Calculated properties

| Crystal | System | Functional | Remark | Result |
|---|---|---|---|---|
| ZrN(100), initially unterminated, after 7.2 N/nm² were exchanged for 2 O each | 0.84 nm² supercell | r2SCAN+rVV10 | a rebuilt layer, which a real surface needn't reach | work function (WF) 3.34 eV; change in surface work function compared with the surface before modification 1.05 eV |
| bare GaN(10-10) | surface Ga atom (bonded to 3 N, and to O of the adsorbate; level with the adsorbate-free surface's top heavy atom; Ga-N 1.91 to 1.94 Å, Ga-adsorbate O 2.08 Å) beside intact adsorbed CO2, coverage 1.01 per nm² | r2SCAN ΔSCF on r2SCAN+rVV10 geometries | its lab check passed, but had no case like this | EB(Ga 2p3/2) − EB(substrate Ga 2p3/2) 1.09 eV; initial-state part of BE(Ga 2p3/2) − BE(substrate Ga 2p3/2) 0.88 eV; final-state term of ΔEB(Ga 2p3/2) relative to the substrate peak 0.21 eV |
| beta-ZrF4 (100) | reaction Zr(OiPr)3* + F* + iPrOH(g) → Zr(OiPr)4* + HF(g) at a top Zr atom (originally bonded to 6 F), 1.54 nm² supercell | rev-vdW-DF2//r2SCAN+rVV10 | not checked against measurements; a state may be metastable | ligand uptake energy (negative = exothermic) 0.08 eV |
| pristine (001) facet of m-ZrO2 | S atom (in C2H5S; bonded to C, and to 2 Zr of the surface) of reacted EtSH (split into C2H5S (on Zr) and H (on O)), adsorbed at a surface density of 0.93 × 10¹⁴ per cm² | r2SCAN ΔSCF on r2SCAN+rVV10 geometries | its lab check passed, but had no case like this; the surface is metastable, as it has a lower form; other products may be lower | binding energy Eb of the sulfur 2p3/2 level with respect to the vacuum level of the surface without adsorbates (calibrated to one measured line) 167.10 eV |